1. TaGe (tantalum germanide) (I4₁md, No. 109): GGA-PBE density of electronic states g(E) within roughly 0.2 eV on either side of the Fermi level 0.880 states/eV per atom, mean Fermi speed 2.300 10⁵ m/s, shear modulus (VRH average) 42.07 GPa, Hill-averaged Young's modulus 115.9 GPa, elastic stiffness coefficient c11 201.5 GPa, elastic stiffness coefficient c12 174.2 GPa
2. Cd₃F₂Br₂Cl₂ (Fmmm, No. 69), [001] axis strained uniaxially by -1%: DFT-LDA (remark: doubtful) hole effective mass (harmonic mean over directions) 0.635 m0
3. HfO₂ (hafnium oxide) (P4₂/nmc, No. 137), biaxially strained by -1% in the (001) plane: GGA-PBE (remark: doubtful) birefringence (n_e − n_o) -0.099
4. Cu₃Zn₃P₄ (copper zinc phosphide) (P4̄3m, No. 215): PET-OMAD-S (machine-learned potential) shear modulus (VRH average) 30.15 GPa, Hill-averaged Young's modulus 81.93 GPa, elastic stiffness coefficient c11 130.7 GPa, elastic stiffness coefficient c12 79.73 GPa, elastic stiffness coefficient c44 33.74 GPa
5. Ge₂SbGaTe₅ (P3m1, No. 156), biaxially strained by -4.5% in the (0001) plane: rev-vdW-DF2 average volume per atom 27 Å^3/atom
6. intermetallic LiPd₂Sn (Fm3̄m, No. 225): GGA-PBEsol bulk elastic modulus 125 GPa
7. GeZnSe₂ (P4mm, No. 99), external pressure of 6 GPa: rev-vdW-DF2 density of electronic states g(E) within roughly 0.2 eV on either side of the Fermi level 0.338 states/eV per atom, mean Fermi speed 4.550 10⁵ m/s
8. YSc₂In₂N₅ (yttrium scandium indium nitride) (Immm, No. 71), biaxially strained by -2% in the (100) plane: GGA-PBEsol average electron effective mass 0.61 m0
9. intermetallic Y₂CoZn₄Pb₄ (Pmm2, No. 25), biaxially strained by -1% in the (010) plane: PET-OMat-S (machine-learned potential) strain energy per atom 1.341 meV per atom, average in-plane stress (tensile positive) -0.975 GPa
10. rock-salt RbBr (Fm-3m): GLLB-SC computed smallest direct gap 8.428 eV [lab value: band gap = 7.2 eV (NaCl structure)]
11. GeBi₂Se₂Te₂ (I4̄m2, No. 119): SevenNet-l3i5 (machine-learned potential) average volume per atom 30 Å^3/atom
12. ScSbSe₂Te (R3m, No. 160): r2SCAN+rVV10 average volume per atom 27 Å^3/atom
13. KRbAl2Ge2O8 (P3): GGA-PBE a-axis lattice constant 5.374 angstrom, length of lattice vector c 9.206 angstrom, mass density 3.258 g/cm^3, ⟨d_NN⟩ 1.952 angstrom, shortest Al–X distance (X in the first shell) 1.756 angstrom, first-shell Al bond distance (max.) 1.777 angstrom
14. ordered In₀.₅Ga₀.₅O (Cmmm, No. 65): SevenNet-l3i5 (machine-learned potential) ΔE_f -1.3 eV/atom
15. Al₃Ti₂N₃O₄ (I4̄m2, No. 119): SevenNet-l3i5 (machine-learned potential) average volume per atom 11 Å^3/atom
16. ordered GeTe₀.₅Se₀.₅ (R3m, No. 160): GGA-PBE average volume per atom 26 Å^3/atom
17. GeSi₂O₆ (C2, No. 5): GGA-PBEsol average electron effective mass 0.53 m0
18. Ta₅NbN₆ (tantalum niobium nitride) (Pmm2, No. 25): GGA-PBEsol ΔE_f -1.3 eV/atom
19. Pt4GeSn (P-6m2): rSCAN density of electronic states g(E) within roughly 0.2 eV on either side of the Fermi level 0.516 states/eV per atom
20. ZrSiC2 (R3m), +4.5% biaxial strain in the (0001) plane: GGA-PBE out-of-plane strain ε_⊥ for the (0001) orientation -2.414 %
21. MoP (molybdenum phosphide) (P6̄m2, No. 187), [0001] axis strained uniaxially by +1.6%: GGA-PBEsol a-axis lattice constant 3.193 angstrom, length of lattice vector c 3.223 angstrom, mass density 7.408 g/cm^3, ⟨d_NN⟩ 2.448 angstrom, shortest P–X distance (X in the first shell) 2.448 angstrom, first-shell P bond distance (max.) 2.448 angstrom [lab value: unstrained MoP (P-6m2): density = 7.271 g/cm³ (X-ray); unstrained MoP (WC type, P-6m2): a = 3.23, c = 3.2 Å]
22. YAl₃N₄ (yttrium aluminum nitride) (Cmmm, No. 65), biaxially strained by +3% in the (001) plane: PBE0@PBE computed VBM–CBM gap 3.7 eV
23. ordered Mo₀.₇₅W₀.₂₅Se₂ (Pmm2, No. 25), biaxially strained by -1.5% in the (010) plane: CHGNet 0.3.0+D3(BJ) (machine-learned potential) strain energy per atom 6.865 meV per atom, average in-plane stress (tensile positive) -3.579 GPa
24. zinc-blende Sn₀.₅Ge₀.₅: GGA-PBE (remark: without LO-TO splitting) maximum zone-center phonon frequency (no LO-TO splitting) 217 cm^-1